DFT results

r²SCAN predicts that BaZnAlF$_7$ (space group P2$_1$/c, #14) has an average Ba Bader charge of 1.76 e, an average Zn Bader charge of 1.54 e, an average Al Bader charge of 2.64 e and an average F Bader charge of -0.85 e.
r²SCAN gives Ag$_6$Au$_2$Ga (space group C2/m, #12) an average Ag Bader charge of 0.05 e, an average Au Bader charge of -0.43 e and an average Ga Bader charge of 0.53 e.